DFT results

| crystal | symmetry | theory | result |
|---|---|---|---|
| TeSO6 | R-3 | DFT (PBEsol) | elastic stiffness coefficient c13 97.16 GPa; elastic stiffness coefficient c33 356.2 GPa; elastic stiffness coefficient c44 211.3 GPa; Hill-averaged Poisson ratio 0.120; longitudinal sound velocity vl (polycrystalline) 7.632 km s⁻¹; polycrystalline shear wave velocity 5.017 km s⁻¹ |
| Cd7S6Se | R3m | DFT (PBEsol) | elastic stiffness coefficient c13 42.76 GPa; elastic stiffness coefficient c33 94.51 GPa; elastic stiffness coefficient c44 14.82 GPa; Hill-averaged Poisson ratio 0.368; longitudinal sound velocity vl (polycrystalline) 4.077 km s⁻¹; polycrystalline shear wave velocity 1.861 km s⁻¹ |
| ZrPt2 | I4/mmm | DFT (PBEsol) | elastic stiffness coefficient c13 153.4 GPa; elastic stiffness coefficient c33 340.8 GPa; elastic stiffness coefficient c44 70.24 GPa; Drude plasma energy ħω_p averaged over directions 4.436 eV; ħω_p,ab 4.750 eV; c-axis Drude plasma frequency 3.729 eV |
| AlB4P4Sb | I-4 | DFT (PBEsol) | elastic stiffness coefficient c13 82.56 GPa; elastic stiffness coefficient c33 242.8 GPa; elastic stiffness coefficient c44 124.5 GPa; Hill-averaged Poisson ratio 0.192; empirically estimated Vickers hardness 15.60 GPa; longitudinal sound velocity vl (polycrystalline) 8.570 km s⁻¹ |
| ordered Sn0.2Si0.8C | P3m1 | DFT (PBEsol) | elastic stiffness coefficient c13 61.40 GPa; elastic stiffness coefficient c33 494.2 GPa; elastic stiffness coefficient c44 121.8 GPa; Hill-averaged Poisson ratio 0.197; empirically estimated Vickers hardness 22.75 GPa; longitudinal sound velocity vl (polycrystalline) 9.695 km s⁻¹ |
| Sc2TiInO | P4/mmm | DFT (PBEsol) | elastic stiffness coefficient c13 88.89 GPa; elastic stiffness coefficient c33 234.3 GPa; elastic stiffness coefficient c44 68.11 GPa; highest spin magnetic moment among all atomic sites 0.128 μ_B; Hill-averaged Poisson ratio 0.268; longitudinal sound velocity vl (polycrystalline) 6.099 km s⁻¹ |
| ZrTi2Ag | P4/mmm | DFT (PBEsol) | elastic stiffness coefficient c13 103.3 GPa; elastic stiffness coefficient c33 135.8 GPa; elastic stiffness coefficient c44 77.33 GPa; Drude plasma energy ħω_p averaged over directions 3.205 eV; ħω_p,ab 3.349 eV; c-axis Drude plasma frequency 2.897 eV |
| Sc2In2YN5 | R3m | DFT (PBEsol) | elastic stiffness coefficient c13 98.93 GPa; elastic stiffness coefficient c33 349.7 GPa; elastic stiffness coefficient c44 87.51 GPa; Hill-averaged Poisson ratio 0.261; longitudinal sound velocity vl (polycrystalline) 7.172 km s⁻¹; polycrystalline shear wave velocity 4.076 km s⁻¹ |